Simulation summary

Q: What does RPBE give for Cu substituting for Al at the Σ3 (112)[1-10] symmetric tilt grain boundary in NiAl with the CsCl structure (one solute atom per 0.80 nm²) (remark: not checked against measurements)?
A: The ΔE_seg for the lowest-energy segregation site, bulk NiAl substitutional reference (negative = attractive) is -0.31 eV.

Q: What does DFT-LDA give for an antiparallel SnSe2 bilayer at the midpoint of the sliding path from AbC AcB to AbC BaC (under a vertical pressure of 8 GPa, sites lettered from the bottom, anions in capitals) (remark: not checked against measurements)?
A: The enthalpy difference ΔH with respect to the AbC AcB stacking order is 97.96 meV per unit cell and the interlayer distance between facing atomic planes is 2.240 Å.

Task: estimate the r²SCAN on PBEsol geometries result for randomly placed H atoms on N sites in Mo2N (I41/amd) (6.2 per 100 lattice sites, or 19% of the N sites) (remark: the perfect host distorts too; even the perfect host changes shape in PBEsol, so it may not keep this structure).
Answer: density of states at the Fermi level 0.50 states/(eV atom)

Q: What does r²SCAN on HSE06 geometries give for Pt on Si's site next to interstitial C in diamond cubic Si (Fd-3m) (charge +1, spin 1/2, about Cs symmetry)?
A: The N↑ − N↓ summed over all C atoms is 0.55 electrons, the N↑ − N↓ summed over all Pt atoms is 0.01 electrons and the N↑ − N↓ summed over all Si atoms is 0.44 electrons.

Task: estimate the r2SCAN meta-GGA result for a Zn atom (bonded to 5 O; 2.40 Å from the defect) at an O vacancy holding two H (charge +2; as one H on metal and a hydroxyl; the missing O was bonded to 4 In and 1 Zn; nearest metals Zn at 2.0 Å, In at 2.3 Å, In at 2.6 Å, In at 2.7 Å and In at 2.8 Å) in amorphous indium zinc oxide with an atomic In:Zn ratio of 5:1 (remark: such values missed their lab check; a learned potential made the glass).
Answer: ⁶⁷Zn quadrupole coupling constant (C_Q) 22.3 MHz and EFG asymmetry parameter η 0.47

Task: estimate the HSE06 on r²SCAN geometries result for a Zn atom (neighbours O at 2.03, 2.06, 2.10, 2.13 and 2.22 Å; H at 1.83 Å; nearest metal Ga at 2.86 Å; 1.83 Å from the defect) at interstitial H (charge 0; as H on metal; nearest metals Zn at 1.7 Å, Zn at 1.8 Å, Ga at 2.9 Å, Zn at 3.4 Å and Zn at 3.5 Å) in a-InGaZnO4 model prepared by cooling at 3 K/ps (remark: a learned potential made the glass; the isotropic part lacks core polarization; this form is never the stable one in HSE06).
Answer: contact hyperfine coupling to the Zn-67 nucleus -36.5 MHz, ⁶⁷Zn HFC tensor principal value of least magnitude -22.4 MHz, intermediate-magnitude principal value of the ⁶⁷Zn hyperfine tensor -42.1 MHz and ⁶⁷Zn hyperfine tensor eigenvalue of greatest magnitude -45.2 MHz

Q: What does transition-state theory on ωB97M-V//PBE0-D3(BJ) with Lindemann falloff give for the gas-phase reaction Al(N(CH3)2)2(Me-amd) → Al(CH3NC(CH2)NCH3)(N(CH3)2) + HN(CH3)2 (Me-amd: N,N'-dimethylacetamidinate) (remark: this method missed its lab check on main-group rates; the saddle lies below the separated products)?
A: The log10 of the rate constant in s⁻¹ at 300 °C in 100 Pa of N2 is -4.6.

Task: estimate the rev-vdW-DF2 result for the reaction W((CH3)3CN)2* → W((CH3)3CN)* + (CH3)3CN* on Si-terminated tetragonal WSi2(112) (remark: this method missed its lab check; a much lower path may exist).
Answer: forward activation barrier from the adsorbed reactant 1.70 eV

Q: What does DFT-LDA give for polar orthorhombic (Pca21) HfO2 with Al on 6.25% of the cation sites and Nb on 6.25% of the cation sites (stress-free, one quasi-random Hf28Al2Nb2O64 cell, uniform polarization reversal through the tetragonal structure) (remark: the same calculation in r2SCAN+rVV10 missed its lab check; the tetragonal structure is distorted; real films switch at far lower fields)?
A: The intrinsic coercive field from the maximum slope of the switching path, forward is 13.6 MV/cm and the intrinsic coercive field from the maximum slope of the switching path, backward is 15.2 MV/cm.

Q: What does r²SCAN+rVV10 give for Nb(NtBu)(NEt2)3 adsorbed on bare Cu(111) (coverage 0.67 per nm², intact) (remark: this method missed its lab check)?
A: The electronic adsorption energy ΔE_ads, exothermic negative is -1.61 eV.

Q: What does ωB97X-D3(BJ) give for an intermediate local minimum on the PES of the gas-phase insertion TiBr4 + SiH2 → Ti(SiH2Br)Br3 (singlet, with both the old and the new bonds, off the path)?
A: The interatomic distance R(Ti-Br) for the bond cleaved during the reaction is 2.62 Å, the Mayer bond order of the Ti–Br bond broken in the reaction is 0.56, the Ti-Si internuclear distance for the bond formed in going from reactants to products is 2.66 Å, the titanium-silicon bond order from Mayer analysis for the bond that the reaction forms is 0.56, the Si-Br internuclear distance for the bond formed in going from reactants to products is 2.36 Å and the silicon-bromine bond order from Mayer analysis for the bond that the reaction forms is 0.82.

Q: What does PBEsol ΔSCF on r²SCAN+rVV10 geometries give for a surface O atom (bonded to Si, and to Zr of the adsorbate; 0.4 Å below the adsorbate-free surface's top heavy atom) beside reacted Zr(NEtMe)4 (turned into C12H34N4Zr (with H2 from the slab, on O)) on amorphous SiO2 surface at a coverage of 4.1 OH per nm² (coverage 0.69 per nm²) (remark: its lab check passed, but had no case like this; one small patch, and a learned potential made the glass; the surface is metastable, as it has a lower form; other products may be lower)?
A: The oxygen 1s ionisation energy referred to the adsorbate-free surface's vacuum level after calibration against a single measured line is 536.88 eV and the O 1s core-level shift with respect to the substrate line is -1.28 eV.

Q: What does r²SCAN+rVV10 give for the reaction [C4H9S]* + Hf(MeCp)2Me2 → Me* + [C4H9S]Hf(MeCp)2Me (Hf(MeCp)2Me2 = dimethylbis(methylcyclopentadienyl)hafnium) at a full inhibitor layer of butanethiol (bound by BuSH + OH* → C4H9S* + H2O; 3.3 per nm²), less one molecule per cell, on amorphous HfO2 with 6.7 OH per nm² (1.19 nm² cell) (remark: one patch of a glass that a learned potential made)?
A: The QTAIM charge of the reacting S atom at the transition state is -0.68 e and the QTAIM charge of the reacting C atom at the transition state is -0.56 e.

Q: What does optB88-vdW//rev-vdW-DF2 give for Al(CH3)2F* → Al(CH3)F* + CH3* on Rh(111) (remark: the same calculation in rev-vdW-DF2 missed its lab check)?
A: The forward activation barrier from the adsorbed reactant is 0.04 eV and the apparent activation barrier, referenced to the gas-phase reactant is -1.84 eV.

Q: What does B3LYP-D4/C-PCM give for the aqueous oxidation of the Si-H bond of SiH(SiH3)2-H (a cluster model of silicon) by HO2⁻ (1 further explicit water, etchant at 1 mol/L, multistep oxidation) (remark: this method missed its lab check; with so few waters the separated reactants lie too high, so the etchant seems too reactive)?
A: The ΔG at 25 °C from the lower to the upper of the two points defining the ωB97M-V barrier is 69.8 kJ mol⁻¹.

Task: estimate the r2SCAN meta-GGA result for an O atom (bonded to 2 In and 2 Ga; 3.15 Å from the defect) at interstitial H (charge -1; as a hydroxyl; nearest metals Ga at 2.3 Å, Ga at 2.5 Å, In at 2.7 Å, Ga at 2.9 Å and In at 3.1 Å) in amorphous In-Ga oxide (In:Ga = 1:2) (remark: not checked against measurements; a learned potential made the glass; metals trap two of the electrons, and in HSE06 such forms are almost never as stable as charge +1; without the cell's charged background, about 0.2 eV higher per unit of positive charge; with the core hole its sign may differ).
Answer: initial-state ΔBE(O 1s) vs. the O mean in the defect-free film 0.06 eV and ΔE_B(O 1s, initial state) with respect to the same site in the defect-free cell -0.06 eV